First-principles data

With MACE-MPA-0+D3(BJ) (machine-learned potential), we obtain for K5SrNa2Ag4As4 in P1 (close pair) an interaction energy of the pair (negative for attraction) of -0.058 eV.
Calculations on AlSn5Ge8Te14 in Cm, No. 8 (pair arrangement: intermediate) with r²SCAN (remark: doubtful) yield an interaction energy of the pair (negative for attraction) of -0.154 eV.
With HSE06, we obtain for Zn2Pt16Si9 in P1, No. 1 (near configuration) (remark: doubtful: it includes the strain energy of another functional's geometry) an interaction energy of the pair (negative for attraction) of 0.034 eV.
With r²SCAN, we obtain for LuCd8S9 in Cm (middle pair) (remark: doubtful) an interaction energy of the pair (negative for attraction) of 0.326 eV.
With PBEsol, we obtain for Sc4In2Al2ON7 in R3m, No. 160 (far configuration) (remark: doubtful: the cell, or its vacuum, may be too small for this result) an interaction energy of the pair (negative for attraction) of 0.526 eV.
With HSE06, we obtain for La3NiInSbS6 in P1, No. 1 (pair arrangement: intermediate) (remark: not the ground state; doubtful: it includes the strain energy of another functional's geometry) an interaction energy of the pair (negative for attraction) of -2.691 eV.
With vdW-DF-C09, we obtain for Cu4Zn2Si2TeSe7 in Cc (middle pair) (remark: doubtful: it includes the strain energy of another functional's geometry) an interaction energy of the pair (negative for attraction) of -0.046 eV.
Calculations on Mg4Al7Ge in C2, No. 5 (near configuration) with PBEsol (remark: doubtful) yield an interaction energy of the pair (negative for attraction) of 0.039 eV.